Computed values

Crystal	Space group	Functional	Elastic constant (C44) [GPa]	Elastic constant (C55) [GPa]	Elastic constant (C66) [GPa]	Elastic constant (C15) [GPa]	Elastic constant (C25) [GPa]	Elastic constant (C35) [GPa]
Sr2CuF7	C2/c	DFT (r2SCAN)	4.4	9.5	19.4	0.2	4.8	2.7